Task: estimate the EAM (force field) result for FeCo2Ni9 in P4/mmm, No. 123 (at 4 GPa).
Answer: C44 128.6 GPa, VRH Poisson's ratio 0.315, longitudinal sound velocity vl (polycrystalline) 5.758 km/s, transverse elastic wave velocity in the polycrystal 2.994 km/s and θD from elastic constants 451.9 K

Task: estimate the PET-OMat-S (machine-learned potential) result for Hf5ZrRh4 in P4/mmm, No. 123.
Answer: C44 55.44 GPa and VRH Poisson's ratio 0.380